DFT results

amorphous-phase InGaZnO4, In atom (bonded to 5 O; to 6 O without the defect; 2.56 Å from the defect) at an O vacancy holding two H (charge 0; as two H on metals; the missing O was bonded to 3 In and 1 Ga; nearest metals Ga at 1.7 Å, In at 2.1 Å, In at 2.3 Å, In at 2.6 Å and Zn at 3.4 Å)
functional: r²SCAN
remark: such values missed their lab check, which had only other elements; a learned potential made the glass
quadrupole coupling constant C_Q of ¹¹⁵In: 144 MHz
quadrupole asymmetry parameter η: 0.81

a-InGaZnO (In:Ga:Zn = 1:3:2), In atom (bonded to 5 O at 2.00 to 2.24 Å), pristine structure from quench run 2
functional: LAK on r2SCAN geometries
remark: such values missed their lab check, which had only other elements; a learned potential made the glass
quadrupole coupling constant C_Q of ¹¹⁵In: -255 MHz

amorphous In-Ga-Zn oxide (In:Ga:Zn = 3:1:2), In atom (bonded to 6 O; 3.84 Å from the defect) at an O vacancy holding one H (charge +1; as H on metal; the missing O was bonded to 2 In and 2 Zn; nearest metals Zn at 1.9 Å, In at 2.1 Å, In at 2.9 Å, Zn at 3.1 Å and Ga at 3.1 Å)
functional: r²SCAN
remark: such values missed their lab check, which had only other elements; a learned potential made the glass
quadrupole coupling constant C_Q of ¹¹⁵In: -214 MHz
quadrupole asymmetry parameter η: 0.35

a-InGaZnO (In:Ga:Zn = 2:3:1), In atom (bonded to 6 O; to 5 O without the defect; 2.89 Å from the defect) at interstitial H (charge -1; as a hydroxyl; nearest metals Ga at 2.5 Å, Ga at 2.6 Å, Ga at 2.6 Å, In at 2.9 Å and In at 2.9 Å)
functional: LAK on r2SCAN geometries
remark: such values missed their lab check, which had only other elements; a learned potential made the glass; it may ionize in a larger cell; metals trap two of the electrons, and in HSE06 such forms are almost never as stable as charge +1
quadrupole coupling constant C_Q of ¹¹⁵In: 121 MHz

a-InGaZnO (In:Ga:Zn = 2:2:1), In atom (bonded to 6 O; 2.67 Å from the defect) at interstitial H (charge -1; as a hydroxyl; nearest metals In at 2.5 Å, In at 2.7 Å, Ga at 2.8 Å, In at 2.8 Å and In at 2.9 Å)
functional: r²SCAN
remark: such values missed their lab check, which had only other elements; a learned potential made the glass; metals trap two of the electrons, and in HSE06 such forms are almost never as stable as charge +1
quadrupole coupling constant C_Q of ¹¹⁵In: 97 MHz
quadrupole asymmetry parameter η: 0.31

a-InGaZnO (In:Ga:Zn = 10:1:1), In atom (bonded to 5 O; to 4 O without the defect; 3.19 Å from the defect) at an O vacancy holding two H (charge +2; as one H on metal and a hydroxyl; the missing O was bonded to 3 In; nearest metals In at 1.8 Å, In at 2.3 Å, In at 2.3 Å, In at 3.2 Å and In at 3.6 Å)
functional: r²SCAN
remark: such values missed their lab check, which had only other elements; a learned potential made the glass
quadrupole coupling constant C_Q of ¹¹⁵In: 202 MHz
quadrupole asymmetry parameter η: 0.46

amorphous In-Zn oxide (In:Zn = 1:3), In atom (bonded to 5 O at 2.10 to 2.20 Å), defect-free, quenched sample 1
functional: r2SCAN with semicore states
remark: such values missed their lab check, which had only other elements; a learned potential made the glass; the sign means little, as η is near 1
quadrupole coupling constant C_Q of ¹¹⁵In: 240 MHz

amorphous In2O3, In atom (bonded to 6 O at 2.06 to 2.53 Å), defect-free, quenched sample 4
functional: r²SCAN
remark: such values missed their lab check, which had only other elements; a learned potential made the glass
quadrupole coupling constant C_Q of ¹¹⁵In: 226 MHz
quadrupole asymmetry parameter η: 0.71

amorphous In-Ga-Zn oxide (In:Ga:Zn = 4:2:3), In atom (bonded to 6 O at 2.11 to 2.33 Å), defect-free, quenched sample 1
functional: LAK on r2SCAN geometries
remark: such values missed their lab check, which had only other elements; a learned potential made the glass
quadrupole coupling constant C_Q of ¹¹⁵In: 181 MHz

amorphous In-Ga-Zn oxide (In:Ga:Zn = 2:1:1), In atom (bonded to 5 O; 2.87 Å from the defect) at an O vacancy holding two H (charge 0; as two H on metals; the missing O was bonded to 1 In, 1 Ga and 1 Zn; nearest metals Zn at 1.5 Å, Ga at 2.0 Å, In at 2.2 Å, Ga at 2.8 Å and Zn at 3.7 Å)
functional: LAK on r2SCAN geometries
remark: such values missed their lab check, which had only other elements; a learned potential made the glass
quadrupole coupling constant C_Q of ¹¹⁵In: 312 MHz

a-InGaZnO (In:Ga:Zn = 1:2:1), In atom (bonded to 5 O and 1 H; to 6 O without the defect; 2.08 Å from the defect) at an O vacancy holding one H (charge +1; as H on metal; the missing O was bonded to 2 In and 1 Ga; nearest metals In at 2.0 Å, In at 2.1 Å, Ga at 3.0 Å, In at 3.3 Å and Zn at 3.3 Å)
functional: HSE06 on r2SCAN geometries
remark: such values missed their lab check, which had only other elements; a learned potential made the glass
quadrupole coupling constant C_Q of ¹¹⁵In: 111 MHz

a-InGaZnO (In:Ga:Zn = 3:1:1), In atom (bonded to 5 O; 3.74 Å from the defect) at an O vacancy holding one H (charge -1; as H on metal; the missing O was bonded to 2 In and 2 Zn; nearest metals Ga at 1.6 Å, In at 1.6 Å, Zn at 2.1 Å, Ga at 3.2 Å and Zn at 3.4 Å)
functional: r²SCAN
remark: such values missed their lab check, which had only other elements; a learned potential made the glass; it may ionize in a larger cell; metals trap two of the electrons, and in HSE06 such forms are almost never as stable as charge +1
quadrupole coupling constant C_Q of ¹¹⁵In: 317 MHz
quadrupole asymmetry parameter η: 0.85

a-InGaZnO (In:Ga:Zn = 3:2:1), In atom (bonded to 6 O at 2.08 to 2.45 Å), pristine structure from quench run 1
functional: r²SCAN
remark: such values missed their lab check, which had only other elements; a learned potential made the glass
quadrupole coupling constant C_Q of ¹¹⁵In: 119 MHz
quadrupole asymmetry parameter η: 0.42

a-InGaZnO (In:Ga:Zn = 2:1:2), In atom (with a share of the trapped electrons; neighbours O at 2.13, 2.21, 2.24, 2.26 and 2.33 Å; nearest metal In at 2.81 Å; 2.71 Å from the defect) at interstitial H (charge -1; as a hydroxyl; nearest metals Ga at 2.3 Å, In at 2.4 Å, Zn at 2.7 Å, In at 2.7 Å and Zn at 2.8 Å)
functional: r²SCAN
remark: such values missed their lab check, which had only other elements; a learned potential made the glass; it may ionize in a larger cell; metals trap two of the electrons, and in HSE06 such forms are almost never as stable as charge +1
quadrupole coupling constant C_Q of ¹¹⁵In: -232 MHz
quadrupole asymmetry parameter η: 0.86